Simulation summary

With HSE06, we obtain for a H_{i}-Cd_{Ga} pair in zinc-blende gallium phosphide [F-43m] (charge -1, spin 1/2, about C3v symmetry, nucleus: Ga with 4 P at 2.35 to 2.37 Å and 1 H at 2.57 Å, 2.57 Å from the atom with the most spin, mean of 3 alike) (remark: this charge is never the stable one; the isotropic part lacks core polarization) a smallest-magnitude principal value of the ⁶⁹Ga hyperfine tensor of 471 MHz, a ⁶⁹Ga A-tensor eigenvalue of intermediate magnitude of 474 MHz and a ⁶⁹Ga A-tensor eigenvalue of largest magnitude of 503 MHz.
Calculations on lattice diffusion of N in W with RPBE (remark: the same calculation in r2SCAN missed its lab check) yield a migration energy of the N interstitial of 0.68 eV.
With r2SCAN molecular dynamics, we obtain for one impact of a neutral 25 eV Ar atom on monoclinic HfO2(-111) hydroxylated with 2.3 nm⁻² terminal and 2.3 nm⁻² bridging OH, then with 4.6 nm⁻² of the OH exchanged for Cl (0° incidence (along the normal), aimed 0.1 Å from the top Hf atom, passing an Cl 1.2 Å above the top at 1.97 Å and an Hf 0.3 Å below the top at 0.10 Å, slab temperature 0 K, depths from the uppermost host atom, positive into the slab) (remark: the total energy wasn't well conserved; one trajectory, not a mean) an instantaneous slab kinetic energy (t = 1.2 fs) of 0.00 eV, an instantaneous slab kinetic energy (t = 7.1 fs) of 0.00 eV, an instantaneous slab kinetic energy (t = 13 fs) of 0.01 eV, an instantaneous slab kinetic energy (t = 19 fs) of 0.13 eV, an instantaneous slab kinetic energy (t = 25.2 fs) of 0.85 eV and an instantaneous slab kinetic energy (t = 33.4 fs) of 4.79 eV.
Calculations on N_{O} in cassiterite (tin dioxide) (charge -1, C2v symmetry, local vibrational mode: the only one, mainly a stretch of Sn-N) with RPBE at r2SCAN's lattice (remark: its lab check passed, but had no case like this) yield a harmonic vibrational frequency of 869 cm⁻¹.
Calculations on the reaction O-GaEt2* + N2H4 → O-GaEt(NHNH2)* + C2H6 (co-reactant's ligand exchange; following O-H* + GaEt3 → O-GaEt2* + C2H6; the grafted Ga is bonded to one O and one OH of the surface) on α-cristobalite SiO2(101) at a hydroxyl coverage of 4.9 nm⁻² (one OH per silanol Si) (cell area 1.63 nm²) with RPBE//r2SCAN+rVV10 (remark: r2SCAN+rVV10 missed its lab check on barriers) yield a transition-state energy above the adsorbed reactants of 1.30 eV, a TS energy relative to isolated reactants of 0.60 eV and a reverse activation energy relative to the adsorbed products of 1.06 eV.
Calculations on an O atom (bonded to 2 In and 2 Zn; 3.06 Å from the defect) at interstitial H (charge +1; as a hydroxyl; nearest metals Zn at 2.3 Å, Zn at 2.4 Å, In at 2.5 Å, In at 2.7 Å and Zn at 2.9 Å) in amorphous In-Zn mixed oxide with a molar In-to-Zn ratio of 1:5 with LAK on r2SCAN geometries (remark: such values missed their lab check; a learned potential made the glass) yield a ¹⁷O NMR quadrupolar coupling parameter C_Q of 3.79 MHz.
With r2SCAN, we obtain for polar orthorhombic (Pca21) HfO2 with Y on 6.25% of the cation sites and compensating vacancies on 1.56% of the O sites ((111) film at -2% biaxial strain, one quasi-random Hf30Y2O63 cell, uniform polarization reversal through the tetragonal structure) (remark: the same calculation in r2SCAN+rVV10 missed its lab check; real films switch at far lower fields) a forward-switching intrinsic E_c, from the steepest gradient of the energy–polarization path of 12.0 MV/cm and a backward-switching intrinsic E_c, from the steepest gradient of the energy–polarization path of 10.4 MV/cm.
With binary-encounter-Bethe (BEB) theory on G0W0 levels//ωB97X-D3(BJ), we obtain for gaseous Se(NH2)(NEt2) (name: amido(diethylamido)selenium) (remark: not checked against measurements) a total electron impact ionisation cross-section at 10 eV of 0.535 Å², a total electron impact ionisation cross-section at 12 eV of 1.52 Å², a total electron impact ionisation cross-section at 15 eV of 3.85 Å², a total electron impact ionisation cross-section at 20 eV of 8.60 Å², a total electron impact ionisation cross-section at 30 eV of 15.4 Å² and a total electron impact ionisation cross-section at 50 eV of 20.7 Å².
With RPBE on r2SCAN geometries, we obtain for Ca migration by the vacancy mechanism in Mo3Si [Pm-3n] (on Mo's site, paired with a vacancy of Mo, rich limits set by the pure elements or spontaneous vacancies, ignoring other compounds) (remark: the same calculation in r2SCAN missed its lab check; diffusion in real samples may be far faster) a diffusion activation energy at the equilibrium vacancy concentration under Mo-rich conditions of 4.40 eV and a diffusion activation energy at the equilibrium vacancy concentration under Si-rich conditions of 3.99 eV.
With r2SCAN+rVV10, we obtain for the reaction Si-C + CH3OH → Si-OCH3 + H-C of one molecule with one Si-C bond in a-SiC:H (42 at.% H, Si40C44H60) (at one 1.88 Å bond picked as typical, with the attacked Si bonded to 3 C and 1 Si, and the leaving C to 2 H and 2 Si at angles of 101°, 113° and 116° to the bond, at the transition state) (remark: the glass is a bond-switching model) a partial-Hessian imaginary frequency (remaining host atoms fixed) of 980 cm⁻¹, a Si–C distance for the scissile bond (attacked to departing atom) of 2.33 Å, a r(Si_attacked–O_molecule) of 1.91 Å, a distance d(O–H) between the molecule's O and the H being transferred of 1.16 Å and a C(leaving)–H(transferred) distance of 1.37 Å.
With r2SCAN ΔSCF on r2SCAN+rVV10 geometries, we obtain for a Co atom (in C11H10Co2O5; bonded to 5 C and Co, and to Al of the surface) of the adsorbed product of the step CCTBA → CO* + C11H10Co2O5* (CCTBA dissociates at its Co-C bond) on bare, unpassivated (0001) surface of the α polymorph of Al2O3 (coverage 0.73 × 10¹⁴ cm⁻²) (remark: its lab check passed, but had no case like this; its calibration, in a metal, may not carry over; the product may have lower forms; less sure for a transition metal in a compound) an E_B(Co 2p3/2) (adsorbate-free surface E_vac = 0, calibrated to one experimental line) of 785.86 eV.
With binary-encounter-Bethe (BEB) theory on Hartree-Fock orbitals with an ωB97M-V threshold, we obtain for gaseous AlMe2(hfac) (name: (hexafluoroacetylacetonato)dimethylaluminium) (remark: this method missed its lab check) a peak total electron-impact ionisation cross-section of 22.5 Å².
Calculations on a vacant O site near the interface of the Al2O3/SiO2 stack on the (001) face of Si (2.2 Å into the amorphous SiO2 from interface 3, the second interface of SiO2 with Al2O3, at a site bonded to 1 Al + 1 Si, Fermi level at the VBM of Si, against O2 molecules) with r2SCAN (remark: one site in one model; not checked against measurements) yield an E^f (q = +1) of 6.97 eV and an E^f (q = 0) of 5.49 eV.
With binary-encounter-Bethe (BEB) theory on G0W0 levels//ωB97X-D3(BJ), we obtain for gaseous Ta(O)Me (name: methyloxotantalum) (remark: not checked against measurements; spin-contaminated) a total electron impact ionisation cross-section at 50 eV of 10.3 Å², a total electron impact ionisation cross-section at 70 eV of 10.7 Å², a total electron impact ionisation cross-section at 100 eV of 10.2 Å², a total electron impact ionisation cross-section at 200 eV of 8.08 Å², a total electron impact ionisation cross-section at 500 eV of 4.75 Å² and a total electron impact ionisation cross-section at 1000 eV of 2.88 Å².
Calculations on H-adatom-decorated Cr_Mo in isolated 1L 2H-MoTe2 with rev-vdW-DF2 (remark: the same atoms are lower as another defect; its spin or shape changed in this method; a lower bound, as the guest's own compounds aren't counted; not checked against measurements) yield a defect formation energy (DFE) for charge state 0 (Mo-rich, Cr source: bcc Cr, H source: H2 gas) of 1.84 eV and a defect formation energy (DFE) for charge state 0 (Te-rich, Cr source: bcc Cr, H source: H2 gas) of 1.31 eV.
With LDA, we obtain for Sc-doped, O-deficient tetragonal Hf0.25Zr0.75O2 (P42/nmc) with Sc on 12.5% of cation sites and compensating vacancies on 3.12% of O sites (zero external stress, random alloy modelled by one Zr21Hf7Sc4O62 SQS) (remark: not checked against measurements) a shortest lattice parameter of the pseudocubic cell of 5.015 Å, an intermediate edge length of the pseudocubic cell of 5.018 Å and a longest cell edge in the pseudocubic setting of 5.058 Å.
Calculations on a Mn_{Ga}-As_{N} pair in wurtzite gallium nitride (charge -1, spin 5/2, about C3v symmetry, nucleus: Ga with 4 N at 1.90 to 1.99 Å, 2.84 Å from the atom with the most spin, mean of 3 alike) with PBEsol on HSE06 geometries yield a ⁶⁹Ga quadrupolar coupling constant C_Q of 8.58 MHz and a Voronoi spin population of the atom of 0.013 electrons.
Calculations on Ti_{i} in 2H-molybdenum diselenide (under the most favourable growth conditions for the dopant, Δμ_Ti = -1.76 eV relative to the elemental phase) with r2SCAN+rVV10 with HSE06 band edges (remark: a lower state may be missing; not checked against measurements) yield a formation energy (charge +3, Fermi level at VBM) of 1.50 eV, a formation energy (charge +2, Fermi level at VBM) of 1.42 eV, a formation energy (charge +1, Fermi level at VBM) of 2.36 eV and a formation energy for E_F in the middle of the band gap of 2.81 eV.
With PBEsol on HSE06 geometries, we obtain for a Cd_{In}-Cd_{In} pair in zinc-blende indium phosphide (charge -1, spin 1/2, about C2v symmetry, nucleus: In with 4 P at 2.52 to 2.57 Å, 2.52 Å from the atom with the most spin, mean of 2 alike) (remark: probably depends on the cell's size; the isotropic part lacks core polarization) an A_iso(¹¹⁵In) of -40.8 MHz and an axial component of the ¹¹⁵In hyperfine tensor, (A∥ − a_iso)/2 of -1.11 MHz.
Calculations on the aqueous cleavage of the Si-C bond of SiF3-CH3 (a cluster model of a low-k organosilicate) by F⁻ (6 further explicit waters, etchant at 1 mol/L, associative path) with r2SCAN-D4/SMD//B3LYP-D4 (remark: this method missed its lab check; in ωB97M-V/SMD it lies below a neighboring minimum, so is no barrier from that side; the vibrations don't confirm a saddle) yield a ΔG_TS2 relative to the free reactants (Si-O bond forming, T = 25 °C) of 10.5 kJ mol⁻¹.
Calculations on the reaction O-H* + O-AlCl2* → (O)2AlCl* + HCl (later ligand exchange; following O-H* + AlCl3 → O-AlCl2* + HCl; the grafted Al is bonded to one O and one OH of the surface) on hydroxylated hexagonal La2O3(0001), with 10.0 OH per nm² (1.20 nm² cell) with rev-vdW-DF2//r2SCAN+rVV10 (remark: r2SCAN+rVV10 missed its lab check on barriers; the initial surface has a lower form; the products lie above the transition state; the saddle covers only part of the step) yield an E_act of 0.26 eV.
Calculations on the gas-phase electron–ReO2Cl3 collision process yielding the ReO2Cl2⁺ fragment ion, a neutral Cl atom and 2 free electrons with CCSD(T)//ωB97X-D3(BJ) (remark: not checked against measurements; some of this molecule's thresholds have a large triples correction) yield a thermodynamic threshold (T = 0 K) of 10.78 eV.
With transition-state theory with Eckart tunneling on r2SCAN-D4//ωB97X-D3(BJ), we obtain for the gas-phase oxidative addition WCp2 + Cl2 → WCp2Cl2 (remark: the same calculation in ωB97M-V missed its lab check on rates; needs a change of spin, so may be far slower; overstated, as the saddle lies below the reactants; may be far slower at low pressure; strong spin-orbit coupling is left out) a log10 k_HPL (triplet pathway, T = 100 °C, k in cm³/molecule/s) of -10.6, a log10 k_HPL (triplet pathway, T = 200 °C, k in cm³/molecule/s) of -11.0, a log10 k_HPL (triplet pathway, T = 300 °C, k in cm³/molecule/s) of -11.2 and a log10 k_HPL (triplet pathway, T = 400 °C, k in cm³/molecule/s) of -11.4.
Calculations on the reaction Ge-Se + H2 → Ge-H + H-Se of one molecule with one Ge-Se bond in amorphous phase of GeSe (for one 2.53 Å bond between the attacked Ge (bound to 2 Se, 1 Ge) and the leaving Se (bound to 2 Ge, bond angle 99°), selected for a low-energy transition state) with rev-vdW-DF2 on r2SCAN+rVV10 geometries (remark: barely checked against measurements; a learned potential made the glass; probably about 0.2 eV too low, to judge by coupled cluster on molecules; the highest of 2 saddles; a higher saddle may lie on the way) yield a TS energy (relative to the isolated molecule and bare glass) of 0.91 eV and a barrier to reaction from the molecule's energetically most favourable state beside the bond of 0.87 eV.
Calculations on gaseous Co(CO)(NO)(SMe2) (name: carbonyl(dimethyl sulfide)(nitrosyl)cobalt) with binary-encounter-Bethe (BEB) theory on G0W0 levels//ωB97X-D3(BJ) (remark: not checked against measurements; spin-contaminated) yield a peak total electron-impact ionisation cross-section of 20.5 Å² and a position of the maximum in the electron ionisation cross-section of 87 eV.
With PBEsol ΔSCF on r2SCAN+rVV10 geometries, we obtain for a Zr atom (in C7H11NZr; bonded to N and 5 C, and to 3 O of the surface) of the adsorbed product of the step O-H* + O-Zr(C5H5)(NMe2)2* → (O)2Zr(C5H5)(NMe2)* + HNMe2 (earlier: ZrCp(NMe2)3 binds at O-H and loses NMe2 as HNMe2) on hydroxylated m-ZrO2(-111) slab with 4.5 bridge-bonded OH per nm² of surface (coverage 0.75 × 10¹⁴ cm⁻²) (remark: its lab check passed, but had no case like this; the product may have lower forms; less sure for a transition metal in a compound) a binding energy offset of the zirconium 3d5/2 photoemission peak from the substrate's own peak of -0.45 eV.
With binary-encounter-Bethe (BEB) theory on G0W0 levels//ωB97X-D3(BJ), we obtain for gaseous SiH2(nPr) (name: dihydrido(propyl)silicon) (remark: not checked against measurements) a total electron impact ionisation cross-section at 10 eV of 0.277 Å², a total electron impact ionisation cross-section at 12 eV of 0.661 Å², a total electron impact ionisation cross-section at 15 eV of 2.21 Å², a total electron impact ionisation cross-section at 20 eV of 5.42 Å², a total electron impact ionisation cross-section at 30 eV of 9.87 Å² and a total electron impact ionisation cross-section at 50 eV of 13.0 Å².
With ωB97X-D3(BJ), we obtain for an intermediate of the gas-phase abstraction RhCl3 + GeH3 → RhCl2 + GeH3Cl (doublet intermediate bearing both the old and the new bond) a total Hirshfeld charge of the reactant 1 fragment of -0.26 e and a summed atomic spin populations Σρ_spin of the reactant 1 fragment of 1.00.
With harmonic transition-state theory on rev-vdW-DF2, we obtain for the reaction Ni(cyclo[CCHCHCHCH])(NO)* → Ni(NO)* + cyclo[CCHCHCHCH]* on Ni-terminated δ-Ni2Si(100) (axes b < a < c) (remark: this method missed its lab check on barriers; an adsorbate's ring lies on the surface, and has nearly left its metal) a log10 of the rate constant of the forward reaction in s⁻¹ at 200 °C of 6.7, a log10 of the rate constant of the forward reaction in s⁻¹ at 300 °C of 7.8 and a log10 of the rate constant of the forward reaction in s⁻¹ at 400 °C of 8.6.
Calculations on the reaction Pb* + F* + Ga(NMe2)3(g) → Pb(NMe2)* + GaF(NMe2)2(g) at a top Pb atom (originally bonded to 7 F) on β-PbF2(111) (1.35 nm² cell) with RPBE//r2SCAN+rVV10 (remark: not checked against measurements; may include a rearrangement of the surface) yield a ligand-uptake reaction energy of 1.43 eV.
Calculations on the dissociation of adsorbed CH3CH2I into adsorbed CH2CH2I and H on I-precovered Rh(111) (5.0 I atoms per nm²) (supercell area of 1.01 nm²) with harmonic transition-state theory on rev-vdW-DF2 (remark: this method missed its lab check on clean surfaces' barriers; an adsorbed state may be short-lived) yield a log10 of the backward rate constant in site⁻¹ s⁻¹ at 300 °C and unit coverages of 9.0.
With rev-vdW-DF2, we obtain for an adatom of Ni on the S face on free-standing monolayer MoSSe (Janus 2H) (remark: such values missed their lab check) a donor level (+1/0) above E_v of -0.12 eV, a donor level (+1/0) below E_c of 1.74 eV and a defect level ε(+1/0) with respect to the vacuum level of -5.99 eV.